Computed values

compound, space group, theory, result
In4AsP3, Amm2, "the study of doping limits (r2SCAN+rVV10, against HSE06's band edges)", n-type doping limit below the conduction-band bottom -0.88 eV; p-type doping limit above the valence-band top -0.55 eV; lower doping limit -0.88 eV
Bi2SeS2, Pnma, "the study of doping limits (r2SCAN, against HSE06's band edges)", n-type doping limit below the conduction-band bottom 0.07 eV
strontium platinum phosphide (SrPt4P6), C2/c, "the study of doping limits (r2SCAN, against HSE06's band edges)", n-type doping limit below the conduction-band bottom -0.45 eV; p-type doping limit above the valence-band top -0.80 eV
Cu10Cd3Zn2Sn5S20, C2, "the study of doping limits (r2SCAN, against HSE06's band edges)", n-type doping limit below the conduction-band bottom 0.34 eV; p-type doping limit above the valence-band top 0.24 eV
CuInGeSe4, I-4, "the study of doping limits (r2SCAN+rVV10, against HSE06's band edges)", n-type doping limit below the conduction-band bottom 0.70 eV; p-type doping limit above the valence-band top 0.20 eV
rutile TiO2, P42/mnm, "the study of doping limits (r2SCAN, against HSE06's band edges)", n-type doping limit below the conduction-band bottom -0.35 eV; p-type doping limit above the valence-band top 1.24 eV
Ag2HgGeSe4, I-42m, "the study of doping limits (r2SCAN+rVV10, against HSE06's band edges)", n-type doping limit below the conduction-band bottom -0.14 eV; p-type doping limit above the valence-band top 0.19 eV
barium cadmium selenide (Ba2CdSe3), Pnma, "the study of doping limits (r2SCAN, against HSE06's band edges)", n-type doping limit below the conduction-band bottom 0.21 eV; p-type doping limit above the valence-band top -0.15 eV
praseodymium zirconate pyrochlore, -, "the study of doping limits (r2SCAN, against HSE06's band edges)", n-type doping limit below the conduction-band bottom 0.68 eV; p-type doping limit above the valence-band top 1.31 eV
double perovskite Ba2CaMoO6, -, "the study of doping limits (r2SCAN+rVV10, against HSE06's band edges)", n-type doping limit below the conduction-band bottom -0.92 eV
chalcopyrite zinc tin arsenide, I-42d, "the study of doping limits (r2SCAN+rVV10, against HSE06's band edges)", n-type doping limit below the conduction-band bottom -0.28 eV; p-type doping limit above the valence-band top -0.28 eV; lower doping limit -0.28 eV
CuC4NH3I, P-1, "the study of doping limits (r2SCAN+rVV10, against HSE06's band edges)", n-type doping limit below the conduction-band bottom 0.336 eV; p-type doping limit above the valence-band top -0.31 eV
diamond-cubic germanium, -, "the study of doping limits (r2SCAN, against HSE06's band edges)", n-type doping limit below the conduction-band bottom -0.43 eV; p-type doping limit above the valence-band top -1.67 eV; lower doping limit -1.67 eV
Ta3NbV4O20, Pm, "the study of doping limits (r2SCAN, against HSE06's band edges)", n-type doping limit below the conduction-band bottom -0.14 eV; p-type doping limit above the valence-band top 1.65 eV
BiSbTe3, R3m, "the study of doping limits (r2SCAN+rVV10, against HSE06's band edges)", n-type doping limit below the conduction-band bottom 0.172 eV; p-type doping limit above the valence-band top -0.22 eV
AgCd2InS4, Pmn21, "the study of doping limits (r2SCAN+rVV10, against HSE06's band edges)", n-type doping limit below the conduction-band bottom 0.32 eV; p-type doping limit above the valence-band top 0.74 eV